Calculated properties

B20 CoSi in P213, -1.5% biaxial strain in the (110) plane by DFT-PBEsol => volume 10 Å³/atom
chromium diphosphide (CrP2) in P63/mmc, #194 by B3LYP => volume 15 Å³/atom